{"formula": "Ba2SrZr2Nb2O12", "sg": "No. 166", "xc": "SevenNet-l3i5 (machine-learned potential)", "remark": "doubtful: the cell and its end members may not have kept one structure", "formation energy referenced to the R-3m phases of Sr3Zr2Nb2O12 and Ba3Zr2Nb2O12 [meV per atom]": -2.090}
{"formula": "BaSr2Zr2Nb2O12", "sg": "No. 160", "xc": "PBE0", "remark": "doubtful: it includes the strain energy of another functional's geometry", "formation energy referenced to the R-3m phases of Sr3Zr2Nb2O12 and Ba3Zr2Nb2O12 [meV per atom]": -1.722}